Calculated properties

crystal & space group & case & method & remark & result \\
\hline
MgZnGe2As4 & P2221 & - & a photodiode's simulation (drift-diffusion, with HSE06's gap and AMSET on r²SCAN's bands) & - & photodiode 3 dB bandwidth 33.27 GHz; efficiency-bandwidth product 33.27 GHz; photodiode saturation current density 3544.9 A/cm²; photodiode quantum efficiency (QE) at 670 nm 100 % \\
rocksalt BaSe & Fm$\bar{3}$m & wavelength: 355, thickness: 2000, diameter: 80, bias: 5, gap: HSE06, bands: semilocal, shift: 0.61 & a photodiode's simulation (drift-diffusion from r²SCAN+rVV10 and HSE06, with an input set by hand) & with an input set by hand; for evenly absorbed light, since the calculation absorbs none & photodiode 3 dB bandwidth 1.20 GHz; photodiode saturation current density 289.8 A/cm² \\